Task: estimate the ωB97X-D3(BJ) result for the gas-phase reaction of Ir(acac)(CO)2 with GeH4 to give IrH(CO)2 and GeH3OC(CH3)(CHC(CH3)(O)) by ligand exchange (acac: acetylacetonate).
Answer: length of the newly formed Ir–H bond in the first product 1.54 angstrom, Ir–H Mayer bond order in the first product (new bond) 0.97, net atomic charge of Ir in the first product by Hirshfeld partitioning -0.01 e, length of the newly formed Ge–O bond in the second product 1.83 angstrom, Ge–O Mayer bond order in the second product (new bond) 0.93 and q(Ge) (Hirshfeld, second product) 0.37 e

Task: estimate the ωB97X-D3(BJ) result for the gas-phase formation of Ir(C2H5)(CO)4 and ZnH(C2H5) from IrH(CO)4 and Zn(C2H5)2 via ligand exchange.
Answer: length of the reacting Ir–H bond in the first reactant 1.62 angstrom, BO_Mayer(Ir–H) of the reacting bond in reactant 1 0.76, Hirshfeld charge q_Ir in reactant 1 -0.02 e, Zn–C bond length (reacting bond, second reactant) 1.96 angstrom, second-reactant Mayer bond order for the Zn–C bond that undergoes reaction 0.97 and Hirshfeld charge on Zn in the second reactant 0.48 e